Simulation summary

| crystal | space group | system | theory | remark | result |
|---|---|---|---|---|---|
| AuO8P3 | C2/m | - | LDA | - | mean electron mass 0.65 m_e |
| Ti3Cu4 | I4/mmm | +1.2% biaxial strain in the (001) plane | LDA | - | net moment 0.04 μB/atom |
| CoCu6 | Fmmm | - | r²SCAN | - | volume 11.4 Å³/atom |
| AuNiPtZn | P4/mmm | FM ordering | optPBE-vdW | - | net moment 0.10 μB/atom |
| Pb4PdPt | P4/mmm | - | PET-OMat-S (machine-learned potential) | - | bulk modulus 60 GPa |
| AlGaInN3 | P3m1 | - | PET-MAD-S 1.6 (machine-learned potential) | - | energy of formation -0.71 eV/atom |
| Ba2S6SnTi | P4mm | - | r²SCAN | - | volume 25.8 Å³/atom |
| NbS4Sn | Pmmn | - | r2SCAN+D3(BJ) | - | energy of formation -0.66 eV/atom |
| NbCo2Al6 | Fmmm | - | MACE-MPA-0 (machine-learned potential) | - | lowest optical phonon at the zone centre (negative if imaginary) 65.61 cm⁻¹ |
| Ga2SeSi | Aem2 | - | PBEsol | - | shear modulus (Hill average) 32.34 GPa; Young's modulus (Hill average) 82.66 GPa; highest zone-centre vibration of the computed cell 413.8 cm⁻¹; energy relative to the I-42d order 21.99 meV/atom; Poisson's ratio (Hill average) 0.278; longitudinal speed of sound in a polycrystal 4.901 km/s |
| InLiPdZr | P-43m | - | WC | doubtful: it includes the strain energy of another functional's geometry | energy of formation -0.50 eV/atom |
| B3N2P | Fmm2 | - | GFN1-xTB (tight binding) | - | volume 11.6 Å³/atom |
| La3CdO4 | R-3m | on the lattice of Cm3CdO4 | PBEsol+SOC | - | density of states within about 0.4 eV of the Fermi level 0.321 states/eV per atom |
| Cs2BaO2 | P-1 | - | r²SCAN | - | volume 29.9 Å³/atom |
| AsBa4ITe2 | I4/mmm | with the lattice vectors of Ba4SbTe2I | r²SCAN | - | mean distance to the nearest neighbour 3.413 Å; mean distance from the As site to its 6 nearest neighbours 3.422 Å |
| Rb2BaSn2Se4 | C2/m | - | PBEsol+D3 | - | calculated smallest direct gap 0.740 eV |
| AsLa2Se | C2/c | - | PET-OMat-S (machine-learned potential) | - | shear modulus (Hill average) 34.69 GPa; Young's modulus (Hill average) 88.54 GPa; highest zone-centre vibration of the computed cell 170.5 cm⁻¹; energy relative to the Pmmn order -3.338 meV/atom; Poisson's ratio (Hill average) 0.276; longitudinal speed of sound in a polycrystal 4.267 km/s |
| IrCo5Ni | Cmmm | - | r²SCAN | doubtful | energy relative to the I4mm order -24.82 meV/atom |
| GeNi | P2_13 | - | r²SCAN | - | energy of formation -0.10 eV/atom |
| IrPtPdSi3 | P4mm | - | LDA | - | calculated band gap 0.00 eV |
| TiCoCuZn | F-43m | - | MS2 | doubtful: it includes the strain energy of another functional's geometry | energy of formation -0.28 eV/atom |
| Ba4Ge3Si | Cm | - | r²SCAN | - | elastic Debye temperature 207.1 K |
| FeCoPd4Ni5 | Cm | - | PBEsol | - | volume 12.1 Å³/atom |
| U2PtC2 | I4/mmm | - | PBEsol | - | elastic constant C13 133.0 GPa; elastic constant C33 346.1 GPa; elastic constant C44 48.06 GPa; largest spin moment on one atom 0.865 μB; Poisson's ratio (Hill average) 0.365; longitudinal speed of sound in a polycrystal 4.113 km/s |